[PBEsol] Ga2 Y1 in P6/mmm, (11-20) surface, t_film = 4.2 Å (remark: doubtful: it includes the strain energy of another functional's geometry): surface energy γ = 1.39 J/m2
[PBE] B1 N1 in F-43m, (1 1 0) surface, t_film = 3.8 Å: surface energy γ = 3.05 J/m2